Computed values

transition-state theory on rev-vdW-DF2//r2SCAN+rVV10 gives the reaction Hf(MeCp)2Me2 → Hf(MeCp)2Me* + Me* (Hf(MeCp)2Me2 = dimethylbis(methylcyclopentadienyl)hafnium) at a full inhibitor layer of aniline (bound by aniline → C6H6N* + ½ H2; 5.4 per nm²) on bare Cu(111) (1.48 nm² cell, gas at 10 Pa) (remark: not checked against measurements; a higher saddle may lie on the way; a surface atom is drawn up, over an unknown barrier; from a constrained structure, not a true saddle; with estimated vibrations) a log10 k_fwd (k_fwd in s⁻¹, adsorbed reactant) at 250 °C of -15.0.
transition-state theory on optB88-vdW//r2SCAN+rVV10 gives the reaction MoO2Cl2 → MoO2Cl* + Cl* at a full inhibitor layer of CF3C2H4SH (bound by CF3C2H4SH → C3H4SF3* + ½ H2; 5.6 per nm²) on bare TiN(100) (1.78 nm² cell, gas at 10 Pa) (remark: not checked against measurements; from a constrained structure, not a true saddle; its electronic state is in doubt; the top may be a constrained point on the way into the layer; with estimated vibrations) a log10 k_fwd (k_fwd in s⁻¹, adsorbed reactant) at 400 °C of -17.0.
transition-state theory on rev-vdW-DF2//r2SCAN+rVV10 predicts that the reaction Ru(tmm)(CO)3 → C7H5O3Ru* + H* (by C-H scission; Ru(tmm)(CO)3 = tricarbonyl(trimethylenemethane)ruthenium) at a full inhibitor layer of butylsilane (bound by SiH3(nBu) → SiC4H10* + H2; 6.3 per nm²), less one molecule per cell, on bare Ru(0001) (1.57 nm² cell, gas at 10 Pa) (remark: not checked against measurements; from a constrained structure, not a true saddle; the inhibitors move aside, over an unknown barrier; the reference layer relaxed to a lower form; with estimated vibrations) has a log10 k_fwd (k_fwd in s⁻¹, adsorbed reactant) at 250 °C of -34.6.
transition-state theory on optB88-vdW//r2SCAN+rVV10 predicts that the reaction [C2H6N]* + MoO2Cl2 → Cl* + [C2H6N]MoO2Cl at a full inhibitor layer of (dimethylamino)trimethylsilane (bound by SiMe3(NMe2) + F* → C2H6N* + SiC3H9F; 2.5 per nm²), less one molecule per cell, on a-HfO₂ with 6.7 F/nm² (1.19 nm² cell, gas at 10 Pa) (remark: not checked against measurements; one patch of a glass that a learned potential made; the slab has a lower form; with estimated vibrations) has a log10 k_fwd (k_fwd in s⁻¹, adsorbed reactant) at 400 °C of -3.6.